{"formula": "Pb3Hg2SSe4", "sg": "R3m", "case": "on the lattice of Cd3Hg2SSe4", "xc": "PET-OMAD-S (machine-learned potential)", "lowest optical-branch frequency at the BZ center (negative for an imaginary mode) [cm-1]": -34.83}
{"formula": "2H-WTe2", "case": "+2% uniaxial strain along [0001]", "xc": "rev-vdW-DF2", "lowest optical-branch frequency at the BZ center (negative for an imaginary mode) [cm-1]": 19.56, "mean phonon thermal conductivity κph at a temperature of 300 K [W/(m·K)]": 15.42, "κph(300 K) perpendicular to the c axis [W/(m·K)]": 22.45, "κph ∥ c at 300 K [W/(m·K)]": 1.373, "directionally averaged lattice thermal conductivity at 300 K without isotope scattering [W/(m·K)]": 15.87}
{"formula": "Rb2Cu2SSe", "sg": "Amm2", "xc": "PBEsol", "lowest optical-branch frequency at the BZ center (negative for an imaginary mode) [cm-1]": 30.80, "orientationally averaged electronic relative permittivity εr,∞": 4.543, "static refractive index n(0) averaged over directions": 2.131}
{"formula": "EuAgSeF", "sg": "P4/nmm", "case": "+3% uniaxial strain along [110]", "xc": "PBEsol", "lowest optical-branch frequency at the BZ center (negative for an imaginary mode) [cm-1]": 47.83}
{"formula": "BaCaPtAl intermetallic", "sg": "R3m", "xc": "SevenNet-l3i5 (machine-learned potential)", "lowest optical-branch frequency at the BZ center (negative for an imaginary mode) [cm-1]": 56.38}
{"formula": "KCuAl2Se4 (potassium copper aluminum selenide)", "sg": "I-4", "xc": "HSE06", "lowest optical-branch frequency at the BZ center (negative for an imaginary mode) [cm-1]": 40.13}
{"formula": "NbAu4 intermetallic", "sg": "I4/m", "xc": "HSE06", "lowest optical-branch frequency at the BZ center (negative for an imaginary mode) [cm-1]": 81.97}
{"formula": "Ba4Hf3O10 (barium hafnium oxide)", "sg": "I4/mmm", "case": "at 8 GPa", "xc": "r2SCAN+D3(BJ)", "lowest optical-branch frequency at the BZ center (negative for an imaginary mode) [cm-1]": 52.02, "orientationally averaged electronic relative permittivity εr,∞": 4.260, "static refractive index n(0) averaged over directions": 2.064, "Δn (ne − no)": 0.015}
{"formula": "PtAuAgIn", "sg": "P42/mmc", "xc": "PBEsol", "lowest optical-branch frequency at the BZ center (negative for an imaginary mode) [cm-1]": 61.47, "basal-plane ρe-ph at 300 K [uOhm cm]": 9.629, "e-ph resistivity at 300 K (I ∥ c) [uOhm cm]": 8.486, "electron-phonon interaction constant lambda": 0.335, "electron mean free path (EMFP) at 300 K [nm]": 11.01}
{"formula": "BaFe2C2 (barium iron carbide)", "sg": "I4/mmm", "case": "-1.5% biaxial strain in the (001) plane", "xc": "SOGGA", "lowest optical-branch frequency at the BZ center (negative for an imaginary mode) [cm-1]": 95.84}
{"formula": "Au2AgZn", "sg": "P4/mmm", "case": "at 16 GPa", "xc": "PBEsol", "lowest optical-branch frequency at the BZ center (negative for an imaginary mode) [cm-1]": 80.25}
{"formula": "AuIn2", "sg": "Fm-3m", "case": "-0.75% uniaxial strain along [110]", "xc": "PBEsol", "lowest optical-branch frequency at the BZ center (negative for an imaginary mode) [cm-1]": 114.8}
{"formula": "YOBr", "sg": "P4/nmm", "case": "on the lattice of LaOBr", "xc": "PBEsol", "lowest optical-branch frequency at the BZ center (negative for an imaginary mode) [cm-1]": 30.57, "orientationally averaged electronic relative permittivity εr,∞": 4.588, "static refractive index n(0) averaged over directions": 2.142, "Δn (ne − no)": -0.106}
{"formula": "SrHfO3 (strontium hafnium oxide)", "sg": "Cmcm", "case": "-1.5% biaxial strain in the (010) plane", "xc": "r2SCAN", "lowest optical-branch frequency at the BZ center (negative for an imaginary mode) [cm-1]": -50.23, "orientationally averaged electronic relative permittivity εr,∞": 4.096, "static refractive index n(0) averaged over directions": 2.024}
{"formula": "AgSc4Zr intermetallic", "sg": "P4/mmm", "xc": "MACE-MPA-0 (machine-learned potential)", "lowest optical-branch frequency at the BZ center (negative for an imaginary mode) [cm-1]": 64.55}
{"formula": "Pd3Nb2O8 (palladium niobium oxide)", "sg": "P-1", "xc": "PBEsol", "lowest optical-branch frequency at the BZ center (negative for an imaginary mode) [cm-1]": 99.44}